Simulation summary

crystal; space group; case; method; remark; principal ⁹¹Zr hyperfine value (smallest in size) [MHz]; principal ⁹¹Zr hyperfine value (middle in size) [MHz]; principal ⁹¹Zr hyperfine value (largest in size) [MHz]
HZO; Pc; substitutional Ga on the Hf site complexed with substitutional La on the Hf site, polar orthorhombic phase, Hf and Zr in alternate (001) planes, charge -1, spin 1/2, about C1 symmetry, nucleus: Zr with 7 O at 2.05 to 2.32 Å, 2.15 Å from the atom with the most spin; HSE06; "this charge is never the stable one; the isotropic part is numerically unsure by about 3 MHz; the isotropic part lacks core polarization"; -3.08; -3.60; -14.8
monoclinic zirconia; -; substitutional La on the Zr site complexed with substitutional N on the O site, charge +3, spin 1/2, on the O site with 3 Zr at a mean 2.09 Å, about C1 symmetry, nucleus: Zr with 7 O at 2.04 to 2.31 Å, 3.08 Å from the atom with the most spin; HSE06; "the isotropic part is numerically unsure by about 3 MHz; the isotropic part lacks core polarization"; -12.9; -13.2; -20.2